r2SCAN+D4 gives the (110) zinc-blende cadmium(II) oxide surface (10.9 Å film) (remark: doubtful: it includes the strain energy of another functional's geometry) a γ_surf of 0.97 J/m^2. Experiment gives CdO (Fm-3m) a mean surface energy of 0.5 J/m² (rough surface enthalpy from heat of dissolution of powder, heat of solution calorimetry).

LDA predicts that the (11-20) surface of TaNbC2 (P-6m2) (5.5 Å film) has a γ_surf of 2.49 J/m^2.